crystal	symmetry	functional	remark	alloy formation enthalpy from the Pm parent compounds SnGe3SSe3 and SnGe3TeSe3 [meV atom⁻¹]
Sn2Ge6TeSSe6	Cm	r²SCAN+rVV10	doubtful: it includes the strain energy of another functional's geometry	5.742